With r2SCAN, we obtain for Hf$_3$Ti$_2$In$_4$ (C2/m) (remark: metallic, and in good metals electrons carry most of the heat) a bulk-to-shear modulus ratio of 2.28, a speed of sound (longitudinal) of 4.09 km s⁻¹, a transverse elastic wave velocity v$_t$ of 2.15 km s⁻¹, a mean acoustic wave velocity of 2.40 km s⁻¹, a Debye temperature of 261 K and a minimal lattice thermal conductivity (k$_{min}$) of 0.62 W m-1 K-1.
With r²SCAN+rVV10 shifted to the HSE06 gap, we obtain for C12H16O3S (P21) a photon energy at which the direct absorption coefficient reaches 1 μm⁻¹ of 4.91 eV, a computed absorption onset relative to the band gap of 0.00 eV, a photon energy at which the direct absorption coefficient reaches 10 μm⁻¹ of 4.92 eV, an absorption coefficient at 589 nm from direct transitions of 0.00 per μm and a η$_{max}$ of an ideal 0.5 μm thick solar cell (direct transitions only) of 0.0 %.
Calculations on TlPuSe$_4$ (P4/nbm) with r²SCAN+rVV10 yield an electron band mass of 1.50 mₑ.
With r2SCAN, we obtain for Rb$_2$SrNpO$_4$ (P2/m) a shortest Np–O distance of 2.19 angstrom, a shortest Sr–O distance of 2.52 angstrom and a shortest Rb–O distance of 2.87 angstrom.